Task: estimate the HISS result for the N_O substitutional defect near the SiO2/Al0.25Ga0.75N interface, polar-face model (5.5 Å inside the a-SiO2 layer, measured from interface 2 with the N-face (000-1) of Al0.25Ga0.75N, site bonded to 2 Si atoms) (remark: one site in one model; not converged with the cell's size; the same calculation in HSE06 missed its lab check).
Answer: effective correlation energy U (charge +1) 1.14 eV

Q: What does HISS give for V_O defect in the interface region of a-ZrO2 on a-SiO2 (within a-ZrO2, 2.0 Å beyond interface 2, first shell of 3 Zr) (remark: one site in one model; not converged with the cell's size; a lower structure may be missing; the same calculation in HSE06 missed its lab check)?
A: The effective correlation energy U (charge +1) is -0.41 eV.

Q: What does TASK give for near-interface Cu_Ga in an a-Al2O3/a-InGa3Zn2O8 stack (within a-InGa3Zn2O8, 0.4 Å beyond interface 1, first shell of 4 O) (remark: one site in one model; includes a wider rearrangement of the stack; involves a charge at which the stack's own anions bond to each other; not converged with the cell's size; an unsure charge correction; a broken-symmetry spin state; its depth differs with its charge)?
A: The effective correlation energy U (charge +3) is -0.53 eV.

Q: What does r2SCAN give for near-interface O vacancy in SiO2/Si(111) (within a-SiO2, 2.4 Å beyond interface 1, first shell of 2 Si) (remark: one site in one model; the carrier is trapped on other atoms nearby; its rebonding leaves an atom further out short of a bond; the same calculation in HSE06 missed its lab check)?
A: The effective correlation energy U (charge +1) is -0.75 eV.